Simulation summary

Calculations on Ti$_2$Ru$_3$IrAl$_2$ [P4/mmm, No. 123] with optB88-vdW yield a ΔH$_f$ of -0.87 eV per atom.
Calculations on NaCd$_2$ScSe$_3$S [Cm, No. 8] with r²SCAN yield a mean atomic volume of 28.5 Å3/atom.